alpha-quartz SiO2, copper at the silicon position, charge -1, spin 1, about C2 symmetry, nucleus: O with 1 Si at 1.58 Å and 1 Cu at 1.81 Å, 1.81 Å from the atom with the most spin, mean of 2 alike / DD-PBE0 on HSE06 geometries / isotropic ¹⁷O hyperfine constant A_iso: -18.6 MHz / A_dip(¹⁷O) (A∥ = A_iso + 2A_dip): -9.19 MHz / ¹⁷O CQ: -3.91 MHz / spin-up minus spin-down electron count in the atom's Voronoi cell: 0.130 electrons
baddeleyite-type HfO2, missing oxygen atom neighboring a missing oxygen atom, charge -3, spin 1/2, on the O site with 4 Hf at a mean 2.20 Å and the O site with 4 Hf at a mean 2.20 Å, about Ci symmetry, nucleus: O with 3 Hf at 2.03 to 2.15 Å, 3.58 Å from the atom with the most spin, mean of 2 alike / PBEsol on HSE06 geometries / isotropic ¹⁷O hyperfine constant A_iso: -2.36 MHz / A_dip(¹⁷O) (A∥ = A_iso + 2A_dip): -0.42 MHz / ¹⁷O CQ: -0.61 MHz / spin-up minus spin-down electron count in the atom's Voronoi cell: 0.010 electrons